compound  case  method  remark  initial-state Ga 1s binding energy relative to the average for gallium in the defect-free film [eV]  Ga 1s binding energy shift without final-state effects, relative to the same atom in the absence of the defect [eV]
InGaZnO$_4$ (amorphous, quench rate = 3 K/ps)  Ga atom (bonded to 4 O; 2.00 Å from the defect) at an O vacancy (charge +2; the missing O was bonded to 2 Ga and 1 Zn; nearest metals Ga at 1.9 Å, Zn at 1.9 Å, Ga at 2.0 Å, Zn at 3.2 Å and Zn at 3.3 Å)  DFT (r2SCAN)  not checked against measurements; a learned potential made the glass; without the cell's charged background, about 0.2 eV higher per unit of positive charge; with the core hole its sign may differ  -0.19  0.08